Ba2 Cu1 Rh1 (space group R3m); r²SCAN+rVV10; optical reflectivity R at 450 nm 46 %; optical reflectivity R at 550 nm 45 %; optical reflectivity R at 633 nm 40 %; optical reflectivity R at 650 nm 40 %
Hf1 N2 U1 (space group R-3m); r2SCAN meta-GGA; optical reflectivity R at 450 nm 30 %; optical reflectivity R at 550 nm 43 %; optical reflectivity R at 633 nm 54 %; optical reflectivity R at 650 nm 56 %
Rh2 Y1 Zr1 (space group P4/mmm); r2SCAN meta-GGA; optical reflectivity R at 450 nm 37 %; optical reflectivity R at 550 nm 42 %; optical reflectivity R at 633 nm 48 %; optical reflectivity R at 650 nm 50 %
Ga4 Ir2 Sc1 (space group R-3m); r2SCAN meta-GGA; optical reflectivity R at 450 nm 49 %; optical reflectivity R at 550 nm 43 %; optical reflectivity R at 633 nm 45 %; optical reflectivity R at 650 nm 46 %
La5 Pd1 (space group Cmmm); r2SCAN meta-GGA; optical reflectivity R at 450 nm 63 %; optical reflectivity R at 550 nm 69 %; optical reflectivity R at 633 nm 68 %; optical reflectivity R at 650 nm 68 %
In1 S4 Sc6 (space group Cmcm); r2SCAN meta-GGA; optical reflectivity R at 450 nm 35 %; optical reflectivity R at 550 nm 49 %; optical reflectivity R at 633 nm 57 %; optical reflectivity R at 650 nm 58 %
ordered W0.5Mo0.5Rh3 (space group P-6m2); r2SCAN meta-GGA; optical reflectivity R at 450 nm 71 %; optical reflectivity R at 550 nm 67 %; optical reflectivity R at 633 nm 65 %; optical reflectivity R at 650 nm 65 %
Bi1 In2 Se1 (space group I4_1/amd); r²SCAN+rVV10; optical reflectivity R at 450 nm 62 %; optical reflectivity R at 550 nm 56 %; optical reflectivity R at 633 nm 53 %; optical reflectivity R at 650 nm 52 %
Y2ScPt4Ga3 (space group P-4m2); r2SCAN meta-GGA; optical reflectivity R at 450 nm 44 %; optical reflectivity R at 550 nm 48 %; optical reflectivity R at 633 nm 50 %; optical reflectivity R at 650 nm 51 %
Cu2 P2 Sc1 (space group P-3m1); r2SCAN meta-GGA; optical reflectivity R at 450 nm 35 %; optical reflectivity R at 550 nm 35 %; optical reflectivity R at 633 nm 35 %; optical reflectivity R at 650 nm 34 %
Bi1 Hf1 Se1 (space group P3m1); r²SCAN+rVV10; optical reflectivity R at 450 nm 39 %; optical reflectivity R at 550 nm 51 %; optical reflectivity R at 633 nm 53 %; optical reflectivity R at 650 nm 54 %
NbPd12Ga3 (space group P4/mmm); r2SCAN meta-GGA; optical reflectivity R at 450 nm 59 %; optical reflectivity R at 550 nm 64 %; optical reflectivity R at 633 nm 65 %; optical reflectivity R at 650 nm 65 %
Al1 Ru1 Y4 (space group C2/c); r2SCAN meta-GGA; optical reflectivity R at 450 nm 48 %; optical reflectivity R at 550 nm 48 %; optical reflectivity R at 633 nm 50 %; optical reflectivity R at 650 nm 51 %
Al1 B1 Ba2 Pd6 (space group R-3m); r2SCAN meta-GGA; optical reflectivity R at 450 nm 49 %; optical reflectivity R at 550 nm 49 %; optical reflectivity R at 633 nm 51 %; optical reflectivity R at 650 nm 49 %
VNi3Zn2 (space group P4/mmm); r2SCAN meta-GGA; optical reflectivity R at 450 nm 55 %; optical reflectivity R at 550 nm 60 %; optical reflectivity R at 633 nm 62 %; optical reflectivity R at 650 nm 61 %
Ga2 Pd1 Pt1 Sr1 (space group P4/nmm); r2SCAN meta-GGA; optical reflectivity R at 450 nm 54 %; optical reflectivity R at 550 nm 65 %; optical reflectivity R at 633 nm 66 %; optical reflectivity R at 650 nm 66 %